{"formula": "NaIn3P2S2", "sg": "P-4m2", "xc": "DD-r2SCANH", "theoretical Eg [eV]": 2.18}
{"formula": "FeSi-type RuGe", "case": "+1% strain applied along the [110] axis", "xc": "SevenNet-0 (machine-learned potential)", "E_strain [meV/atom]": 0.190, "axial stress under uniaxial loading (tensile positive) [GPa]": 0.509}
{"formula": "ZnSiBi2", "sg": "I-42d", "xc": "r2SCAN", "DOS within ~0.2 eV of EF [states/eV per atom]": 0.021}
{"formula": "AlB4N3P2", "sg": "R3m", "case": "-2% (0001) biaxial strain", "xc": "r2SCAN", "frequency of the lowest Γ-point optical mode (negative values denote imaginary frequencies) [cm⁻¹]": 162.4}
{"formula": "NbHfCS", "sg": "P-6m2", "xc": "PET-MAD-S 1.6 (machine-learned potential)", "G_Hill [GPa]": 107.9, "E_Hill [GPa]": 267.5, "elastic tensor component C11 [GPa]": 297.3, "elastic tensor component C12 [GPa]": 92.91, "elastic tensor component C13 [GPa]": 115.5, "elastic tensor component C33 [GPa]": 297.9}
{"formula": "WRbCs2Br6", "sg": "Fm-3m", "xc": "r2SCAN+D3(BJ)", "DOS within ~0.2 eV of EF [states/eV per atom]": 1.383}
{"formula": "Ga2Ru4Sc3Hf3", "sg": "I4/mmm", "xc": "HSE12s", "theoretical Eg [eV]": 0.00}
{"formula": "AgLiO2", "sg": "Pmna", "case": "lattice fixed to that of PdAgO2", "xc": "HSE12s+SOC", "theoretical Eg [eV]": 1.99}